DFT results

ordered W0.25Mo0.75O3, 2D form, strained -2% along both in-plane axes
functional: DFT-LDA
electron effective mass: 0.38 m₀

ordered ZnS0.625Se0.375 (space group No. 156)
functional: vdW-DF-cx
electron effective mass: 0.15 m₀

cubic AgO3Ta, ε_biax = +4.5% in the (001) plane
functional: GLLB-SC
electron effective mass: 0.37 m₀

ordered MoSe1.25Te0.75 (space group No. 156)
functional: DFT-LDA
electron effective mass: 0.56 m₀